potassium bismuth selenide KBiSe2 (R3m, rhombohedral), under 4.5 GPa pressure | r2SCAN (remark: without LO-TO splitting) | highest-frequency Γ mode without LO–TO splitting: 179 cm^-1